1. TaAl$_{3}$ (tantalum trialuminide) [I4/mmm], D022, uniaxial [100] tension under a fixed hydrostatic pressure of 8 GPa, all other stress components relaxed, stress and strain taken as increments from the hydrostatic state: r²SCAN (remark: past the first instability in r2SCAN) lateral strain normal to both the tensile axis and [010] at 17.5% elongation 6.7 %
2. BAs [F-43m], in compression along [111], other stresses relaxed: r²SCAN transverse strain ε_[1$\bar{1}$0] under an applied compressive strain of 0.8% 0.1 %, transverse strain ε_[1$\bar{1}$0] under an applied compressive strain of 2% 0.2 %, transverse strain ε_[1$\bar{1}$0] under an applied compressive strain of 4% 0.4 %, transverse strain ε_[1$\bar{1}$0] under an applied compressive strain of 6% 0.7 %, transverse strain ε_[1$\bar{1}$0] under an applied compressive strain of 8% 1.0 %, transverse strain ε_[1$\bar{1}$0] under an applied compressive strain of 10% 1.4 %
3. Cu (copper) [Fm$\bar{3}$m], ordered substitutional alloy with Nb occupying 1/16 of the Cu sites, neutral Cu$_{15}$Nb cell of space group Im-3m, uniaxial tension along [110], other stress components relaxed: r²SCAN lateral strain normal to both the tensile axis and [001] at 1% elongation 0.2 %, lateral strain normal to both the tensile axis and [001] at 2.5% elongation 0.5 %, lateral strain normal to both the tensile axis and [001] at 5% elongation 1.2 %, lateral strain normal to both the tensile axis and [001] at 6.2% elongation 1.7 %, lateral strain normal to both the tensile axis and [001] at 7.5% elongation 2.4 %, lateral strain normal to both the tensile axis and [001] at 10% elongation 4.7 %
4. GeTe (germanium telluride) [R3m], polar rhombohedral structure, in compression along [10-10], other stresses relaxed: r²SCAN (remark: past the first instability in r2SCAN) transverse strain ε_[$\bar{1}$2$\bar{1}$0] under an applied compressive strain of 20% 8.2 %, transverse strain ε_[$\bar{1}$2$\bar{1}$0] under an applied compressive strain of 21% 9.6 %, transverse strain ε_[$\bar{1}$2$\bar{1}$0] under an applied compressive strain of 21.7% 10.6 %, transverse strain ε_[$\bar{1}$2$\bar{1}$0] under an applied compressive strain of 22% 11.2 %, transverse strain ε_[$\bar{1}$2$\bar{1}$0] under an applied compressive strain of 22.5% 12.3 %, transverse strain ε_[$\bar{1}$2$\bar{1}$0] under an applied compressive strain of 23% 13.5 %